Ti2CoPd (space group P4/mmm) was studied in DFT-r2SCAN, where its ε$_2$^inter(3 eV) equals 17 and its ε$_2$^inter(5 eV) equals 11.